Computed values

| Crystal | Space group | Case | Theory | Remark | Work function [eV] | experiment |
|---|---|---|---|---|---|---|
| monoclinic PdAu3In2(100) surface | #12 | 11.9 Å slab | BEEF-vdW | - | 4.59 | - |
| monoclinic IrCo7Ni2(100) surface | #12 | 6.2 Å slab | r2SCAN meta-GGA | - | 4.51 | - |
| cubic Co3Ni(111) surface | #221 | 6.0 Å slab | LDA+SOC | - | 5.48 | - |
| Y3ZnGa2 | - | (110) thin film, around 10 angstroms thick, outermost gallium swapped out for indium | DFT (PBEsol) | - | 3.71 | - |
| AgCu3In | P-1 | (001) surface, 12.1 Å film | r2SCAN meta-GGA | - | 4.35 | - |
| LaAuInGa2 | Imm2 | (100) surface, 6.5 Å film | N12 | - | 3.61 | - |
| hexagonal HfN(10-10) surface | #194 | 5.4 Å slab | DFT (PBEsol) | doubtful | 3.87 | HfN (Fm-3m): work function = 3.7 eV |
| LaRu2Sb2 | - | (101) film, about 8 Å thick (on the ordered crystal's own axes) | optB86b-vdW | - | 4.63 | - |
| rhombohedral TaW6(10-10) surface | #148 | 3.4 Å slab | DFT (PBEsol) | - | 4.70 | - |
| rhombohedral BaSrF2(11-20) surface | #166 | 4.4 Å slab | r²SCAN+SOC | - | 2.13 | - |
| hexagonal Hf2Si(10-10) surface | #189 | 18.8 Å slab | r²SCAN+SOC | - | 3.89 | - |
| tetragonal Mg2ScCu(100) surface | #139 | 4.5 Å slab | HSE06 hybrid DFT | - | 3.39 | - |